First-principles data

Compound, Space group, Functional, Result
AsTe5, "Cmmm, no. 65", r2SCAN+rVV10, crystal elongation from the Wulff construction 1.02; Wulff shape flatness 1.011; surface energy weighted by Wulff facet area fractions 0.29 J/m^2; E_form (5 nm NP) 0.150 eV/atom; equilibrium morphology sphericity 0.94
Mg2Rh5GeB2, "P4/mbm, no. 127", DFT (r2SCAN), formation energy per atom -0.68 eV/atom